Relaxed structures from a DFT study of the gas-phase abstraction W((CH3)3CN)2(N(CH3)2)2 + H → W((CH3)3CN)2(CH3NCH2)(N(CH3)2) + H2

They can include metastable forms and fragments. Learned potentials proposed many of the starting structures.

The reactants' complex (12 C, 31 H, 4 N and 1 W atoms, doublet), relaxed in ωB97X-D3(BJ):
48
pbc="F F F"
W -0.202 -0.595 -0.302
C 1.057 2.81 -0.808
H 1.21 3.9 -0.854
H 1.619 2.338 -1.629
H 1.465 2.435 0.142
C -0.432 2.456 -0.913
C -1.205 3.074 0.261
H -2.27 2.8 0.203
H -0.806 2.695 1.215
H -1.123 4.173 0.256
C -1.004 2.957 -2.247
H -2.07 2.694 -2.329
H -0.906 4.052 -2.331
H -0.466 2.495 -3.089
N -0.605 1.024 -0.861
C 2.558 0.384 2.408
H 2.279 1.399 2.089
H 1.81 0.038 3.137
H 3.539 0.43 2.907
C 2.605 -0.563 1.199
C 3.615 -0.055 0.159
H 4.631 -0.027 0.585
H 3.618 -0.719 -0.719
H 3.344 0.956 -0.177
C 2.989 -1.981 1.651
H 2.991 -2.665 0.788
H 3.991 -1.992 2.11
H 2.266 -2.361 2.389
N 1.3 -0.596 0.595
C -2.017 -1.131 -2.952
H -1.785 -0.06 -2.986
H -1.449 -1.655 -3.742
H -3.092 -1.297 -3.151
N -1.674 -1.662 -1.657
C -1.961 -3.063 -1.488
H -2.929 -3.333 -1.942
H -1.175 -3.658 -1.99
H -1.95 -3.308 -0.417
C -2.902 -0.981 1.015
H -3.23 -0.913 -0.032
H -3.506 -1.761 1.518
H -3.147 -0.012 1.495
N -1.484 -1.285 1.098
C -1.087 -1.468 2.486
H -0.042 -1.794 2.547
H -1.72 -2.237 2.969
H -1.192 -0.537 3.079
H 0.545 -1.4 -1.685
